YSc<sub>2</sub>InN<sub>4</sub> (space group P4/mmm, #123) / DFT (PBEsol) (remark: doubtful) / hole eff. mass (directional harmonic avg.): 0.544 mₑ
FeAsSiO (space group P4mm) / AM05 (remark: not the ground state) / electronic DOS in a window of about ±0.2 eV centered on the Fermi energy: 0.904 states/eV per atom / highest spin moment of any atom: 3.235 μB
BeHgZn2S4 (space group R3m, #160), uniaxial [1-100] strain of +1.5%, laterally clamped / DFT (PBEsol) / E<sub>strained</sub> − E<sub>unstrained</sub>: 1.479 meV per atom / tension-positive uniaxial stress: 1.621 GPa
RbMgAsBr<sub>3</sub>Cl<sub>3</sub> (space group P1, #1) / HSE06 hybrid DFT / mass density: 2.986 g/cm³ / ⟨d<sub>NN</sub>⟩: 2.620 Å / unit cell dimension a: 6.698 Å / cell parameter along the b axis: 6.713 Å / length of lattice vector c: 7.565 Å / average bond length from Cl to its 2 closest atoms: 2.513 Å